Simulation summary

[DD-PBE0] H interstitial in amorphous InGaZnO4 (cooling rate 270 K/ps) (remark: a learned potential made the glass; not checked against measurements): standard deviation over sites of the lowest single-hop barrier for proton transfer to another O, charge +1 = 0.30 eV
[r2SCAN with semicore states] amorphous In-Ga oxide (In:Ga = 3:1), Ga atom (bonded to 4 O at 1.82 to 1.92 Å), defect-free, quenched sample 1 (remark: such values missed their lab check; a learned potential made the glass): NQCC C_Q for Ga-71 = 19.0 MHz
[transition-state theory on HSE06-D3(BJ)//r2SCAN+rVV10] methylated amorphous SiO2 (a model of SiOCH), with 2.8 Si-CH3 and 1.4 OH per nm², reaction [C4H9O3P]H* + Ru(EtCp)2 → [C4H9O3P]Ru(EtCp)* + EtCpH (Ru(EtCp)2 = bis(ethylcyclopentadienyl)ruthenium) at a full inhibitor layer of butylphosphonic acid (bound by BuPO3H2 + OH* → PC4H10O3* + H2O; 0.7 per nm²), 1.45 nm² cell, gas at 10 Pa (remark: not checked against measurements; one patch of a glass that a learned potential made; the slab may have a lower form; with estimated vibrations): log10 of the net turnover frequency in s⁻¹ at 150 °C, neglecting competing reactions = -15.4, log10 of the net turnover frequency in s⁻¹ at 250 °C, neglecting competing reactions = -12.7, log10 of the net turnover frequency in s⁻¹ at 350 °C, neglecting competing reactions = -10.9
[rev-vdW-DF2] NH adsorbed on Al-terminated Al3Ti(110): net adsorbate charge (Bader partitioning of the electron density) = -1.55 e, work function change upon adsorption at one adsorbate per 1.4 nm² = -0.17 eV, largest harmonic frequency of the adsorbed species = 3423 cm-1
[PBEsol on HSE06 geometries] monoclinic zirconia [P21/c], substitutional C on the O site, charge +1, spin 1/2, on the O site with 3 Zr at a mean 2.09 Å, about C1 symmetry (remark: this charge is never the stable one): total net spin on carbon atoms = 0.56 electrons, total net spin on oxygen atoms = 0.29 electrons, total net spin on zirconium atoms = 0.15 electrons
[r2SCAN+rVV10] pristine (0001) face of beta-Si3N4, band of the antisymmetric deformation of CH3 bonded to C (mixed with the antisymmetric deformation of CH3 bonded to N; scissor of CH2 bonded to C and N; 10 modes per cell) at the reacting site after the step Hf(NEtMe)4 → Hf(NEtMe)3* + NEtMe*, 1.5 nm² cell (remark: such values missed their lab check in r2SCAN+rVV10; the product may have lower forms): intensity-weighted centroid of the harmonic frequencies = 1463 cm-1, harmonic vibrational frequency upon H-to-D isotopic substitution = 1056 cm-1
[B2GP-PLYP-D3(BJ)//ωB97X-D3(BJ)] O atom elimination from TaOBr2 upon gas-phase electron capture to leave the TaBr2⁻ anion (remark: not checked against measurements; a ground state's spin is unsure): thermochemical onset at 0 K = 6.57 eV
[PBEsol] Pt_3 cluster on the clean AlN(10-10) surface, lowest form found, unreacted with the surface (remark: the same calculation in r2SCAN+rVV10 missed its lab check): binding energy per atom relative to isolated adatoms (positive = bound) = 0.57 eV, single-atom removal energy, referenced to an isolated adatom on the surface = 1.16 eV, ΔE per atom relative to bulk metal = 1.38 eV